- SiGeS3Se [P1]: optB88-vdW volume 25.6 Å³/atom
- Ga2B2As2PSb [P2]: r2SCAN formation energy -0.01 eV/atom
- InNiSb [F-43m]: MACE-MPA-0 (machine-learned potential) shear modulus (Hill average) 27.95 GPa, Young's modulus (Hill average) 74.27 GPa, elastic constant C11 128.9 GPa, elastic constant C12 44.06 GPa, elastic constant C44 21.01 GPa, Poisson's ratio (Hill average) 0.329
- FeGeN2 [P6_3/mmc]: PET-OMat-S (machine-learned potential) volume 10.4 Å³/atom